Calculated properties

| Crystal | Symmetry | System | Functional | Remark | ΔE_sub [eV] |
|---|---|---|---|---|---|
| indium telluride (In2Te3) | #166 | As on the Te site (AsTe) (6-fold site), 1 in 21 | PET-MAD-S 1.6 (machine-learned potential) | doubtful: it includes the strain energy of another functional's geometry | 1.17 |
| Sn2CSi | #115 | Ga on the Sn site (GaSn), 1 in 16 | GGA-PBEsol | - | -0.22 |